Computed values

| Formula | Symmetry | System | Functional | Remark | Vertical emission energy if radiative (hole capture at charge -1) [eV] |
|---|---|---|---|---|---|
| monoclinic hafnium oxide | P21/c, No. 14 | W(i), total magnetization (μB): 0 for q = 0, 1 for q = -1 | HSE06 | the spin is unsure; a lower electronic state was found; the host also self-traps holes; such energies were too low in their lab check | 4.03 |